Simulation summary

PET-OMat-S (machine-learned potential) run on Nb3Mo2CrN6 (niobium molybdenum chromium nitride) (space group C2/m) (remark: not the ground state) finished: Voigt–Reuss–Hill shear modulus = 174.8 GPa, isotropic Young's modulus in the Voigt–Reuss–Hill (VRH) scheme = 435.5 GPa, Voigt-Reuss-Hill Poisson ratio ν_VRH = 0.245, longitudinal wave speed c_L in a polycrystal = 8.020 km s⁻¹, v_t (polycrystal) = 4.659 km s⁻¹, θ_D^el = 704.6 K